Computed values

[LDA] monoclinic HfZr₂NbS₈ in C2/m, 2D sheet, number of layers: 1: mean density of states in a window of roughly ±0.2 eV centred on EF = 0.311 states/eV per atom
[HSE06] tetragonal MgLa₂N₂ in I4/mmm: mean density of states in a window of roughly ±0.2 eV centred on EF = 0.283 states/eV per atom
[HSE06] Ta₃W, thin (110)-oriented layer, thickness ≈ 9 Å, Mo substituted for the outermost W: mean density of states in a window of roughly ±0.2 eV centred on EF = 0.733 states/eV per atom
[PBEsol] Ti3CrRu4 in P4/mmm, (110) surface, 8.6 Å film: mean density of states in a window of roughly ±0.2 eV centred on EF = 0.994 states/eV per atom, spin polarization P close to the Fermi level = 20.79 %, maximum atom-resolved spin moment = 1.932 μ_B
[PBEsol] orthorhombic HfSbTe in Immm: mean density of states in a window of roughly ±0.2 eV centred on EF = 0.150 states/eV per atom, isotropic shear modulus μ (Hill approximation) = 55.25 GPa, Young's modulus (Voigt–Reuss–Hill average) = 136.6 GPa, Hill-averaged Poisson ratio = 0.236, longitudinal sound velocity vl (polycrystalline) = 4.064 km/s, polycrystalline transverse sound velocity = 2.389 km/s
[HISS] monoclinic NiAu₅In₄ in C2/m, (010) face, 8.0-Å-thick slab: mean density of states in a window of roughly ±0.2 eV centred on EF = 0.295 states/eV per atom
[SOGGA] ScCu3Ga2 in P63/mmc, (10-10) surface, 3.6 Å film (remark: doubtful): mean density of states in a window of roughly ±0.2 eV centred on EF = 0.706 states/eV per atom
[LDA] Y₃NiIn₅, thin (101̄0)-oriented layer, thickness ≈ 13 Å, indices referred to the ordered cell, Cd substituted for the outermost In: mean density of states in a window of roughly ±0.2 eV centred on EF = 0.646 states/eV per atom